corundum-type vanadium(III) oxide, cadmium dopant on a vanadium site (Cd_V), substitution level 1/16 / r2SCAN / density of states within about 0.4 eV of the Fermi energy 0.415 states/eV per atom / spin polarization P close to the Fermi level 99.47 % / net μ_spin per cell 29 μ_B / maximum local spin moment 1.717 μ_B
intermetallic Zr5AlSn3 in P6_3/mcm, hexagonal, boron dopant on an aluminum site (B_Al), substitution level 1/4 / SG4 / density of states within about 0.4 eV of the Fermi energy 0.649 states/eV per atom
platinum boride Pt3B in P222_1, orthorhombic / PBEsol / density of states within about 0.4 eV of the Fermi energy 0.473 states/eV per atom
Y8PSe4S3 in R-3m, rhombohedral, neutral yttrium vacancy (V_Y) (next to 3 S and 3 Se), 32-atom supercell / HSE06 / density of states within about 0.4 eV of the Fermi energy 0.297 states/eV per atom
intermetallic Zr2RuGa3 in P6_3/mmc, hexagonal, neutral ruthenium vacancy (V_Ru), 36-atom supercell / r2SCAN / density of states within about 0.4 eV of the Fermi energy 0.687 states/eV per atom
tantalum disilicide in P3_212, trigonal, molybdenum dopant on a silicon site (Mo_Si), substitution level 1/18 / HSE06 / density of states within about 0.4 eV of the Fermi energy 0.277 states/eV per atom
Ti5Ga3 in C2/c, neutral Ti vacancy (6-fold site), 32-atom cell / HISS / density of states within about 0.4 eV of the Fermi energy 0.362 states/eV per atom / spin polarization P close to the Fermi level 9.18 % / net μ_spin per cell 18.36 μ_B / maximum local spin moment 0.972 μ_B
SrSc2FeO6 in R-3, Ru substituting for Fe, 1 in 4 / r2SCAN+rVV10 / density of states within about 0.4 eV of the Fermi energy 0.133 states/eV per atom / spin polarization P close to the Fermi level 92.69 % / net μ_spin per cell 16 μ_B / maximum local spin moment 3.589 μ_B
yttrium antimonide Y5Sb3 in P6_3/mcm, hexagonal, indium dopant on an antimony site (In_Sb), substitution level 1/12 / r2SCAN / density of states within about 0.4 eV of the Fermi energy 0.721 states/eV per atom
Sr3Zn8Ga3 in C2/m / WC / density of states within about 0.4 eV of the Fermi energy 0.404 states/eV per atom
La2Rh3Ni in R-3m / HSE06 / density of states within about 0.4 eV of the Fermi energy 0.465 states/eV per atom
intermetallic Ca4AuAg2In in R-3m, rhombohedral, gallium dopant on a gold site (Ga_Au), substitution level 1/4 / HSE06 / density of states within about 0.4 eV of the Fermi energy 0.470 states/eV per atom
yttrium manganese gallium carbide YMn2Ga2C in P4/mmm, tetragonal, neutral manganese vacancy (V_Mn), 24-atom supercell / r2SCAN / density of states within about 0.4 eV of the Fermi energy 0.472 states/eV per atom / spin polarization P close to the Fermi level 9.86 % / net μ_spin per cell 17.46 μ_B / maximum local spin moment 2.985 μ_B
intermetallic YPd2Al in P6_3/mmc, hexagonal, neutral aluminum-on-yttrium antisite (Al_Y), 32-atom supercell / LDA / density of states within about 0.4 eV of the Fermi energy 0.517 states/eV per atom
Co2AlSi2 in P-3m1, Zn substituting for Al, 1 in 9 / r2SCAN / density of states within about 0.4 eV of the Fermi energy 0.353 states/eV per atom
shandite-type Ni3In2Se2, platinum dopant on a nickel site (Pt_Ni), substitution level 1/12 / r2SCAN+rVV10 / density of states within about 0.4 eV of the Fermi energy 0.470 states/eV per atom
SnSi3C in Imm2 / PBEsol / density of states within about 0.4 eV of the Fermi energy 0.145 states/eV per atom
intermetallic SrPt3 in C2/m, monoclinic / HSE06 / density of states within about 0.4 eV of the Fermi energy 0.447 states/eV per atom
intermetallic MgPd2Ga in P4/mmm, tetragonal, neutral gallium-on-magnesium antisite (Ga_Mg), 32-atom supercell / r2SCAN+rVV10 / density of states within about 0.4 eV of the Fermi energy 0.383 states/eV per atom
platinum nickel telluride Pt2NiTe6 in P-31m, trigonal / HSEsol / density of states within about 0.4 eV of the Fermi energy 0.309 states/eV per atom
intermetallic Rh2ZnIn5 in P4_2/m, tetragonal, neutral indium vacancy (V_In) (2-fold site), 32-atom supercell / HSE06 / density of states within about 0.4 eV of the Fermi energy 0.291 states/eV per atom
iron aluminum silicide Fe2Al3Si in Fd-3m, cubic, copper dopant on an aluminum site (Cu_Al), substitution level 1/12 / r2SCAN / density of states within about 0.4 eV of the Fermi energy 0.532 states/eV per atom
zinc osmium fluoride ZnOsF6 in R-3, rhombohedral, tantalum dopant on an osmium site (Ta_Os), substitution level 1/4 / r2SCAN / density of states within about 0.4 eV of the Fermi energy 0.198 states/eV per atom / spin polarization P close to the Fermi level -97.57 % / net μ_spin per cell 5 μ_B / maximum local spin moment 1.015 μ_B
magnesium hafnium tantalum nitride Mg3Hf2TaN6 in C2/m, monoclinic, neutral hafnium vacancy (V_Hf), 36-atom supercell / SOGGA / density of states within about 0.4 eV of the Fermi energy 0.277 states/eV per atom